First-principles data

With r²SCAN, we obtain for Sn2Co2Th (space group #129) a total magnetic moment per atom of 0.00 μB per atom. With r²SCAN, we obtain for TaTiC (space group #156) (remark: the magnetic order is undecided) a total magnetic moment per atom of 0.17 μB per atom. With r2SCANh, we obtain for pyrochlore Sn2La2O7 a total magnetic moment per atom of 0.00 μB per atom. With r²SCAN, we obtain for Ru2CaB2 (space group #139) a total magnetic moment per atom of 0.00 μB per atom.